low-density a-InGaZnO₄ model with ρ = 5.24 g·cm⁻³, O atom (bonded to 1 In and 2 Zn; to 1 In, 1 Ga and 2 Zn without the defect; 3.12 Å from the defect) at an O vacancy (charge 0; the missing O was bonded to 1 In, 2 Ga and 1 Zn; nearest metals Zn at 1.7 Å, Ga at 1.8 Å, Ga at 1.9 Å, In at 2.5 Å and Zn at 3.7 Å) by DFT (r2SCAN) (remark: not checked against measurements; a learned potential made the glass; with the core hole its sign may differ) -> initial-state O 1s binding-energy shift (relative to its element's mean in the defect-free film) -0.79 eV, initial-state O 1s binding-energy shift (relative to the same atom without the defect) -0.52 eV
gaseous Al(iPr-amd)Cl2, 10 Pa in 100 Pa of N2, iPr-amd: N,N'-diisopropylacetamidinate by unimolecular rate theory on r2SCAN-D4//PBE0-D3(BJ) (remark: the same calculation in ωB97M-V missed its lab check on main-group rates) -> log10 of an upper bound on the total one-step unimolecular decomposition rate in s⁻¹ (100 °C) -19.2, log10 of an upper bound on the total one-step unimolecular decomposition rate in s⁻¹ (200 °C) -11.8, log10 of an upper bound on the total one-step unimolecular decomposition rate in s⁻¹ (300 °C) -6.4, log10 of an upper bound on the total one-step unimolecular decomposition rate in s⁻¹ (400 °C) -2.5, temperature at which an upper bound on the total one-step unimolecular decomposition rate reaches 0.01 s⁻¹ 415 °C
cubic Y₂O₃ in Ia3̄, interstitial F atom (Fᵢ), in the lowest-lying minimum on its diffusion path by DFT (r2SCAN) (remark: a rival form or path lies close; not checked against measurements) -> relaxation volume (charge -1, Fermi level at the valence band top) 5.9 Å³, relaxation volume (charge -1, Fermi level at the conduction band bottom) 1.5 Å³
W(110) (clean surface), C atom (in C8H22MoN4; bonded to 3 H and N; one of 5 alike) of reacted Mo(NMe2)4 (split into C8H22MoN4 (on W) and 2 × H (on W)), surface coverage 0.88 nm⁻² by r2SCAN ΔSCF on r2SCAN+rVV10 geometries (remark: its lab check passed, but had no case like this; other products may be lower) -> core-level C 1s binding energy (from the Fermi level, calibrated to one measured line) 285.14 eV
free-standing HfO₂ slab (parent phase: polar orthorhombic Pca21, orientation: (110), cation layers: 8), pristine surfaces, 2×1 in-plane supercell, bulk polarization along c by r2SCAN+rVV10 (remark: not checked against measurements) -> polar displacement in the film's middle as a share of the bulk's (along the bulk's direction) 96 %, polar displacement of the cations relative to the anions in the film's middle (in-plane magnitude) 0.277 Å, polar displacement of the cations relative to the anions in the film's middle (out-of-plane magnitude) 0.000 Å
Co in Fm3̄m, interstitial C atom (Cᵢ), FM order, global-minimum site, CN(C–Co) = 6 by RPBE -> vibrational energy ħω of C in the fixed host (lowest of three modes) 74 meV, vibrational energy ħω of C in the fixed host (middle of three modes) 74 meV, vibrational energy ħω of C in the fixed host (highest of three modes) 74 meV
surface dissociation step CH₃N(CH₃)CH₂CHN(CH₂)CH₃* + * → CH₃N(CH₃)CH₂CHN(CH)CH₃* + H* on Al/Co-terminated CoAl(110) by r2SCAN+rVV10//rev-vdW-DF2 (remark: the same calculation in rev-vdW-DF2 missed its lab check; the slab's lower magnetic state isn't used) -> activation barrier from the adsorbed reactant 0.39 eV
6-atom Ir cluster on the Ir(111) surface, energetically preferred 3D or upright adsorption geometry by r2SCAN+rVV10 (remark: the program warned about an electronic state) -> shortest Ir-Ir distance within the cluster 2.48 Å, shortest distance to a surface Ir atom 2.50 Å, net Bader charge on the cluster -0.02 e, net Hirshfeld spin moment on the cluster 3.7 μB, adhesion energy against the free cluster frozen in this shape (positive if bound) 16.27 eV
ionizing collision of an electron with a free IrF₅ molecule producing IrF₄ + F⁺ + 2e by PBE0-D3(BJ)//ωB97X-D3(BJ) (remark: not checked against measurements; includes a large, rough spin-orbit shift) -> thermochemical threshold energy at 0 K 19.36 eV
ZrN in Fm3̄m, interstitial Si atom (Siᵢ) by DFT (r2SCAN) (remark: not checked against measurements; it pushes an atom of N off its site) -> solution energy (against bulk Si) 7.06 eV
CHCHCHC adsorbed on Si-terminated NbSi2(10-12) by RPBE//rev-vdW-DF2 (remark: the same calculation in rev-vdW-DF2 missed its lab check) -> formation energy (against CH4(g) and H2(g)) 5.13 eV
gaseous ZnMe(SiH3), name: methyl(silyl)zinc by r2SCAN-D4//ωB97X-D3(BJ) (remark: not checked against measurements; the ion is at best metastable) -> adiabatic electron affinity 0.05 eV, anion vertical detachment energy 0.68 eV
amorphous ternary oxide containing indium and zinc in a mole ratio of 1 to 3, O atom (neighbours Zn at 2.10 Å (which has 5 O), In at 2.14 Å (5 O), In at 2.17 Å (5 O), In at 2.19 Å (5 O); 3.12 Å from the defect) at an O vacancy (charge +1; the missing O was bonded to 2 In and 2 Zn; nearest metals In at 2.0 Å, Zn at 2.4 Å, In at 2.5 Å, Zn at 2.7 Å and Zn at 2.8 Å) by DFT (r2SCAN) (remark: a learned potential made the glass; it may ionize in a larger cell; this form is never the stable one in HSE06) -> net s spin on the atom (in its PAW sphere) 0.004 electrons, net p spin on the atom (in its PAW sphere) 0.044 electrons
amorphous In₂O₃ (a-In₂O₃), In atom (bonded to 6 O at 2.13 to 2.18 Å), defect-free quenched configuration #1 by HSE06 on r2SCAN geometries (remark: such values missed their lab check, which had only other elements; a learned potential made the glass) -> quadrupole coupling C_Q of ¹¹⁵In -119 MHz
bare TiN(100), trimethylgallium adsorbed, 1.16 nm² cell by transition-state theory on rev-vdW-DF2//r2SCAN+rVV10 (remark: not checked against measurements) -> Arrhenius activation energy of molecular desorption (250 °C) 1.12 eV, log10 of the rate constant of molecular desorption in s⁻¹ (150 °C) 5.6, log10 of the rate constant of molecular desorption in s⁻¹ (250 °C) 8.2, log10 of the rate constant of molecular desorption in s⁻¹ (350 °C) 9.9, log10 of the rate constant of molecular desorption in s⁻¹ (450 °C) 11.1
Si(100)-(2×1), with one F on each dimer atom, one impact of a neutral 25 eV Ar atom, incident along the normal, on a line that passes 1.31 Å from Si 2.5 Å below the top and 0.63 Å from Si 3.9 Å below the top, slab at 0 K by r2SCAN molecular dynamics (remark: not checked against measurements; one trajectory, not a mean) -> relaxed depth of the Ar that stays (below the host's highest atom, negative above it) 3.4 Å, distance from the Ar that stays to the nearest Si atom (after relaxing) 2.86 Å, number of the slab's bonds left broken (between the atoms that remain, after relaxing) 3, number of new bonds in the slab (between the atoms that remain, after relaxing) 2
amorphous In-Ga-Zn oxide (In:Ga:Zn = 1:3:2), H atom (of a hydroxyl; nearest O at 1.046 and 1.43 Å; its O has Ga at 1.86 Å (which has 4 O), Ga at 1.87 Å (4 O)) at interstitial H (charge -1; as a hydroxyl; nearest metals Ga at 2.4 Å, Ga at 2.4 Å, In at 2.6 Å, In at 2.6 Å and Ga at 3.0 Å) by HSE06 on r2SCAN geometries (remark: such values missed their lab check, which had only other elements; a learned potential made the glass; it may ionize in a larger cell; metals trap two of the electrons, and in HSE06 such forms are almost never as stable as charge +1) -> quadrupole coupling C_Q of ²H 0.105 MHz, field-gradient asymmetry η 0.11
the gas-phase reaction SnH3(OSiMe3) → SnH2 + SiMe3(OH) by CCSD(T)//PBE0-D3(BJ) (remark: not checked against measurements) -> activation enthalpy at 298 K (one step) 204.2 kJ/mol
reaction 2 CoCp(CO)2(g) + 1/2 Si2Cl6(g) + 5/2 H2(g) → Co2Si(s) + 2 CpH(g) + 4 CO(g) + 3 HCl(g) by optB88-vdW//rev-vdW-DF2 (remark: this method missed its lab check, putting depositions too far uphill) -> electronic reaction energy 4.50 eV, reaction free energy with each gas at 1 bar (200 °C) 1.48 eV, reaction free energy with each gas at 1 bar (300 °C) 0.88 eV, reaction free energy with each gas at 1 bar (400 °C) 0.29 eV
the aqueous cleavage of the Si-Ge bond of SiH2(GeH3)-GeH3 (a cluster model of SiGe) by HF2⁻ with NH4⁺, 3 further explicit waters, etchant at 1 mol/L, its parts already together, associative path by r2SCAN-D4/SMD//B3LYP-D4 (remark: this method missed its lab check; the change with temperature is unreliable; rough, as its top isn't a saddle; ωB97M-V's barriers for Ge and SiGe are far above those from measured etch rates) -> log10 of the Eyring rate per bond in s⁻¹ (80 °C, 1 mol/L of preassociated etchant) -1.3
Ge-doped rutile TiO₂ (1 Ge replacing Ti in 8 formula units), film orientation (110), coherent with IrO₂ substrate, space group Cm (No. 8), ideal rutile basis with a ≤ b, single domain, temperature 0 K, constant strain by r2SCAN+rVV10 with PBEsol's Born charges and ε∞ (remark: this method missed its lab check; for one orientation of the dopants; seems to include a switch that may be irreversible; the cell is polar, so this may be a frozen ferroelectric's response; undoped rutile TiO2 comes out much too soft) -> permittivity between fields of ±1 MV/cm (normal to the film) 220, polarization induced by 1 MV/cm (normal to the film, in the stiffer sense) 17.40 μC/cm², energy density stored at 1 MV/cm (normal to the film, in the stiffer sense) 5.91 J/cm³
polar Pca2₁ ZrO₂ with cation-site fractions of 3.12% Ba and 6.25% Ta, relaxed lattice parameters and positions (zero stress), one Zr₂₉Ta₂BaO₆₄ SQS, no configurational averaging by r2SCAN+rVV10 (remark: not checked against measurements) -> mean optical permittivity 5.09
hydrogen-covered silicon (110) surface, neutral Bi atom on Si's site, 1.25 nm² supercell by r2SCAN+rVV10 (remark: this method missed its lab check) -> segregation energy from the sixth atomic layer to the top atomic layer (negative if favourable) 0.09 eV, segregation energy from the sixth atomic layer to the second atomic layer (negative if favourable) 0.02 eV, segregation energy from the sixth atomic layer to the third atomic layer (negative if favourable) 0.01 eV, segregation energy from the sixth atomic layer to the fourth atomic layer (negative if favourable) -0.02 eV, segregation energy from the sixth atomic layer to the top atomic layer, with that site's H gone to the gas as ½ H2 (negative if favourable) -1.51 eV
isolated neutral Tl–Pb atom pair, lowest-lying state found, central collision (b = 0), energy in the centre-of-mass frame by scalar-relativistic LDA (remark: not checked against measurements; lacks spin-orbit coupling, which matters here) -> distance of closest approach (at 1 eV) 2.142 Å, distance of closest approach (at 3 eV) 2.030 Å, distance of closest approach (at 10 eV) 1.832 Å, distance of closest approach (at 30 eV) 1.603 Å, distance of closest approach (at 100 eV) 1.330 Å